- gas-phase dissociation BCl2(OEt) → BCl(OEt) + Cl: CCSD(T)//ωB97X-D3(BJ) (remark: not checked against measurements) bond dissociation energy (BDE) at 0 K 5.12 eV
- gas-phase dissociation MoCp2(NH2)2 → MoCp(NH2)2 + Cp: B2GP-PLYP-D3(BJ)//ωB97X-D3(BJ) (remark: not checked against measurements; a ground state's spin is unsure) bond dissociation energy (BDE) at 0 K 2.80 eV